Computed values

Q: What does optB88-vdW//rev-vdW-DF2 give for the surface step BH2OC(CH3)(CHC(CH3)(O))* → BHOC(CH3)(CHC(CH3)(O))* + H* on the Ni(111) surface (remark: the same calculation in rev-vdW-DF2 missed its lab check)?
A: The barrier height from the adsorbed reactant to the transition state is 0.07 eV and the saddle-point energy with respect to the gaseous reactant is -1.24 eV.